Simulation summary

When Zr₂HfSe₆ (space group P-3m1, #164) is calculated with LDA (remark: doubtful: it includes the strain energy of another functional's geometry), the formation enthalpy is -1.07 eV per atom.
When Zn₂CaAs₂ (space group P-3m1, #164) is calculated with PBEsol+D3, the formation enthalpy is -0.63 eV per atom.
We ran PET-MAD-S 1.6 (machine-learned potential) on AgAsS₂ (space group R-3, #148) and found that its formation enthalpy is -0.20 eV per atom.
We ran rev-vdW-DF2 on RePdS₂Se₂ (space group P3m1, #156) and found that its formation enthalpy is -0.17 eV per atom.
We ran rev-vdW-DF2 on AsBN₂ (space group R3m, #160) and found that its formation enthalpy is -0.11 eV per atom.
When Ta3Mo4 (space group C2/m) is calculated with PET-OMAD-S (machine-learned potential), the formation enthalpy is -0.16 eV per atom.
We ran LDA on ScBSb₂ (space group Cm, #8) (remark: doubtful: it includes the strain energy of another functional's geometry) and found that its formation enthalpy is -0.20 eV per atom.
When MnGeN₂ (space group P3m1, #156) is calculated with PBEsol (remark: not the ground state; doubtful: it includes the strain energy of another functional's geometry), the formation enthalpy is 0.02 eV per atom.